r²SCAN run on Au2 Ba1 Ga1 Ge1 (space group P4/nmm, #129) finished: formation enthalpy = -0.58 eV atom⁻¹
r²SCAN run on Y6Co2Zn (space group Immm) finished: V/N = 24.9 Å³ per atom
r²SCAN run on Au2 In1 (space group Cmc2₁, #36) finished: formation enthalpy = -0.18 eV atom⁻¹
r²SCAN run on LaSiBO5 (space group P3121) finished: La 5d orbital occupancy per atom = 1.0, lanthanum 5d band centre (filled states only, valence band top at zero) = -3.06 eV, La 4f orbital occupancy per atom = 0.2, lanthanum 4f band centre (filled states only, valence band top at zero) = -2.07 eV, Si 3p orbital occupancy per atom = 0.9, silicon 3p band centre (filled states only, valence band top at zero) = -4.43 eV
HSE06 run on Cs2 Sb1 (space group Pnma, #62) finished: calculated direct gap E_g^dir = 0.98 eV, calculated SOC-corrected band gap = 0.81 eV, calculated minimum vertical band gap in the presence of SOC = 0.86 eV
r²SCAN+rVV10 run on La4 Sb1 Se2 Si1 (space group P2/m, #10) finished: hyperbolic bandwidth = 0.00 eV, average interband dielectric loss factor ε″ over the 800–2500 nm band = 4.2
r²SCAN shifted to the HSE06 gap run on I6 O18 Ti1 Tl2 (space group R3̄, #148) finished: n_∞ = 2.12, clamped-ion dielectric permittivity ε(∞) = 4.50, refractive index n (λ = 589 nm) = 2.20, long-wavelength Δn = 0.057, Δn at 589 nm = 0.053, Abbe number (ν_d) = 19
r²SCAN+U run on Mg3 O24 P6 Ti4 (space group P1̄, #2) finished: nearest-neighbour P–O distance = 1.49 Å, nearest-neighbour Ti–O distance = 1.88 Å, nearest-neighbour Mg–O distance = 1.99 Å